Computed values

According to DFT (PBEsol), beta-NaS (P6_3/mmc) has a lowest optical phonon at the zone centre (negative if imaginary) of 64.67 cm⁻¹.